Calculated properties

| Crystal | Symmetry | Theory | Result |
|---|---|---|---|
| La₆Ir₃O | Cmc2₁, orthorhombic | r²SCAN | resistivity–mean free path product along the worst axis 48.9 ×10⁻¹⁶ Ω m² |
| CsMgScSe₃ | P2₁/m, monoclinic | r2SCAN+rVV10 | energy spacing of the two uppermost valence bands 0.15 eV |